First-principles data

rhombohedral YOF in R-3m, interstitial C; r2SCAN meta-GGA (remark: the spin is unsure; a lower state may be missing); unpaired-spin count for q = +4: 0.0; unpaired-spin count for q = +2: 0.0; unpaired-spin count for q = +1: 1; unpaired-spin count for q = 0: 0.0; local magnetic moment on the C atom in charge state +1, within its PAW sphere: 0.35 μB